Calculated properties

gaseous InF3(OMe2), name: (dimethyl ether)trifluoroindium by ωB97M-V//ωB97X-D3(BJ) -> proportion of In 5s character in the extra electron's orbital at the fragmented anion geometry 49 %, proportion of In 5p character in the extra electron's orbital at the fragmented anion geometry 23 %, proportion of F 2p character in the extra electron's orbital at the fragmented anion geometry 22 %, proportion of the fragmented anion's extra-electron orbital not accounted for by shells occupied in the isolated atoms 5 %, square root of the mean-square radius of the fragmented anion's excess-electron orbital 1.8 Å